HSEsol gives the (11-20) surface of Sr3Bi2 in P-3m1 (8.4 Å film) a valence band maximum below the vacuum level of 3.60 eV.
DFT (PBEsol) gives the (010) surface of K2Li3Br5 in C2/m, no. 12 (8.4 Å thin film) a valence band maximum below the vacuum level of 6.25 eV.
DFT-LDA predicts that a slab cut parallel to the (100) plane of K2CdSiTe4 (≈13-Å-thick layer with the outermost Te substituted by Se, indices in the ordered crystal's lattice basis) has a valence band maximum below the vacuum level of 5.30 eV.
r2SCAN+rVV10 predicts that a freestanding sheet of Zr2Pt3Se10 in C2/m, no. 12 (thickness 1 layer) has a valence band maximum below the vacuum level of 5.60 eV.
HSEsol predicts that the (010) surface of RhAsP in P21/c (11.8 Å film) has a valence band maximum below the vacuum level of 5.27 eV.
HSE03 predicts that a freestanding sheet of NbCoTe2 in P3m1, no. 156 (thickness 1 layer) (remark: doubtful) has a valence band maximum below the vacuum level of 5.19 eV.
r2SCAN meta-GGA predicts that the (11-20) surface of RbLi2YCl6 in R-3, no. 148 (9.7 Å thin film) has a valence band maximum below the vacuum level of 7.50 eV.
rVV10 gives a freestanding sheet of SnSe5 in C2/m, no. 12 (thickness 1 layer) a valence band maximum below the vacuum level of 6.01 eV.
DFT (PBEsol) gives the (11-20) surface of Be2HgZnTe4 in P3m1, no. 156 (8.3 Å thin film) a valence band maximum below the vacuum level of 5.24 eV.
rVV10 predicts that a freestanding sheet of Bi2Sb4Se4Te5 in Cm, no. 8 (thickness 1 layer) (remark: doubtful) has a valence band maximum below the vacuum level of 5.27 eV.
DFT-LDA predicts that a sheet of YInSe3 in P3m1 (1 layer) (remark: doubtful) has a valence band maximum below the vacuum level of 6.83 eV.
DFT (PBEsol) gives the (010) surface of Ga3P2As in Cc, no. 9 (11.7 Å thin film) a valence band maximum below the vacuum level of 5.16 eV.
r2SCAN meta-GGA predicts that the (11-20) surface of Ba2AuP in R-3m, no. 166 (4.6 Å thin film) has a valence band maximum below the vacuum level of 3.21 eV.
DFT (PBEsol) predicts that a neutral S vacancy (next to 2 Al and 1 Ga) in a sheet of GaAlS3 (20-atom cell) (remark: doubtful) has a valence band maximum below the vacuum level of 6.01 eV.
MS-PBEl predicts that the (11-20) surface of Al4P3As in P3m1, no. 156 (7.8 Å thin film) has a valence band maximum below the vacuum level of 5.84 eV.
r2SCAN meta-GGA predicts that the (11-20) surface of MgZnSSe in R3m, no. 160 (4.0 Å thin film) has a valence band maximum below the vacuum level of 6.51 eV.